| compound | space group | case | functional | remark | result |
|---|---|---|---|---|---|
| PbCdCu2O4 | P4mm, No. 99 | - | LDA+U | doubtful | max. atomic spin moment ms 0.004 Bohr magnetons |
| TiSiO4 | Cmmm, No. 65 | (001) plane strained biaxially by -2% | PBE | - | theoretical lowest direct band-gap energy E_dir 1.071 eV |